Q: What does DFT-HSE06 give for a silicon–nitrogen defect pair (Si$_{\mathrm{Hf}}$–N$_{\mathrm{O}}$) in polar orthorhombic hafnium dioxide (Pca2$_1$) (charge 0, spin 1/2, on the O site with 3 Hf at a mean 2.10 Å, about C1 symmetry, nucleus: Hf with 6 O at 2.10 to 2.22 Å and 1 N at 2.24 Å, 2.24 Å from the atom with the most spin) (remark: this charge is never the stable one; the electron may be partly the host's own; the isotropic part lacks core polarization)?
A: The ¹⁷⁷Hf principal hyperfine coupling constant (smallest in magnitude) is -20.4 MHz, the ¹⁷⁷Hf principal hyperfine coupling constant (middle by magnitude) is -21.1 MHz and the hafnium-177 hyperfine interaction tensor eigenvalue farthest from zero is -22.8 MHz.